First-principles data

Formula & Functional & Remark & Energy relative to the I4/mcm structure [meV/atom] \\
\hline
cubic perovskite SrHfO3 & LDA & doubtful: it includes the strain energy of another functional's geometry & 39.79 \\